Computed values

non-crystalline Si<sub>3</sub>N<sub>4</sub> with 4.3 surface NH<sub>2</sub> and 4.3 surface NH per square nanometer, Si2H6 adsorbed, surface cell area 1.16 nm², p = 10 Pa; transition-state theory on r²SCAN+rVV10 (remark: not checked against measurements; one patch of a glass that a learned potential made; the slab has a lower form); log10 of the fractional coverage of physisorbed or chemisorbed intact molecules in equilibrium with the gas at 250 °C, not counting reactions: -7.8
bare AlN(10-10), surface N atom (bonded to 3 Al; level with the surface's top heavy atom; one of 6 alike); r²SCAN ΔSCF on r²SCAN+rVV10 geometries (remark: its lab check passed, but had no case like this); N 1s BE (vs. E<sub>vac</sub>, one-point calibration to experiment): 400.17 eV; N 1s CLS relative to the substrate component: -0.94 eV; initial-state contribution to the N 1s core-level shift relative to the substrate peak: -0.97 eV; final-state contribution to the N 1s core-level shift relative to the substrate peak: 0.03 eV
layer of I adatoms on the (110) surface of IrAl with mixed Al-Ir termination, simulation cell of 1.02 nm² in the surface plane; optB88-vdW//rev-vdW-DF2 (remark: not checked against measurements); E<sub>form</sub> per adsorbate (mean, 1.0 nm⁻², I2(g) reference): -1.74 eV; E<sub>form</sub> per adsorbate (mean, 2.0 nm⁻², I2(g) reference): -1.81 eV; E<sub>form</sub> per adsorbate (mean, 2.9 nm⁻², I2(g) reference): -1.81 eV; E<sub>form</sub> per adsorbate (mean, 3.9 nm⁻², I2(g) reference): -1.85 eV; E<sub>form</sub> per adsorbate (mean, 4.9 nm⁻², I2(g) reference): -1.71 eV; E<sub>form</sub> per adsorbate (mean, 5.9 nm⁻², I2(g) reference): -1.63 eV
wurtzite-structure AlN with 25% of its cation sites occupied by Sb, zero pressure, one Al<sub>36</sub>Sb<sub>12</sub>N<sub>48</sub> SQS; HSE (remark: the same calculation in r2SCAN+rVV10 missed its lab check); ordinary component of the high-frequency dielectric tensor, E ⊥ c: 6.42; ε∞ (E ∥ c): 6.89
pristine (100) surface of TiN, reaction [C2H3O2]* + Mo(NMe2)4 → NMe2* + [C2H3O2]Mo(NMe2)3* (Mo(NMe2)4 = tetrakis(dimethylamido)molybdenum) at a full inhibitor layer of acetic acid (bound by AcOH → C2H3O2* + ½ H2; 5.6 per nm²), surface cell area 1.78 nm², p = 10 Pa; transition-state theory on rev-vdW-DF2//r²SCAN+rVV10 (remark: not checked against measurements; from a constrained structure, not a true saddle; its electronic state is in doubt; with estimated vibrations); log k (base 10, k in s⁻¹) for the surface reaction from the adsorbed state at 250 °C: -28.5
bare, unpassivated (110) RuAl, intact adsorbed WOCl4, adsorbed at an areal density of 1.00/nm²; r²SCAN on r²SCAN+rVV10 geometries (remark: at best metastable, as a reacted form is lower); work function (WF) of the surface with the adsorbed species: 5.39 eV
gaseous GeS2, name: germanium disulfide; binary-encounter-Bethe (BEB) theory on Hartree-Fock orbitals with an ωB97M-V threshold (remark: not checked against measurements); electron energy at the ionization cross section maximum: 58 eV
the aqueous conversion of [Sb(SO4)(OH)(H2O)2] (seesaw, singlet, ligand bound by 1 sulfuryl O) to [Sb(HSO4)(OH)2(H2O)] (seesaw, singlet, ligand bound by 1 sulfuryl O, protonated at sulfuryl O), balanced by liquid water; ligand, in any protonation state: sulfate; r²SCAN-D4/SMD//B3LYP-D4 with no outer waters (remark: not checked against measurements); standard free energy change ΔG° at 25 °C: -3.7 kJ/mol